{"formula": "tetragonal CdNaAs", "sg": "P4/nmm, no. 129", "case": "compare: structure", "xc": "LDA against the same structure relaxed again", "total energy in the local density approximation minus that of the lower structure in the attempt's report [meV/atom]": 25}
{"formula": "cubic OsTe2", "sg": "Pa-3, no. 205", "case": "compare: structure", "xc": "LDA against the same structure relaxed again", "total energy in the local density approximation minus that of the lower structure in the attempt's report [meV/atom]": -5}